stannite Cu2SiTe4Zn (#121), temperature: 900, bands: hse06, carriers: electrons, doping: 19
functional: AMSET without the carriers' screening of phonons (r2SCAN's bands fitted to HSE06's, with spin-orbit coupling)
1/τ_POP (electrons, pure crystal, 900 K): 41.3 per ps
n-type Seebeck coefficient S (10¹⁹ cm⁻³, 900 K, AMSET): -330 μV/K

As4Sn3 (#215), temperature: 900, bands: hse06, carriers: electrons, doping: 19
functional: AMSET without the carriers' screening of phonons (r2SCAN's bands fitted to HSE06's, with spin-orbit coupling)
1/τ_POP (electrons, pure crystal, 900 K): 27.7 per ps
n-type Seebeck coefficient S (10¹⁹ cm⁻³, 900 K, AMSET): -365 μV/K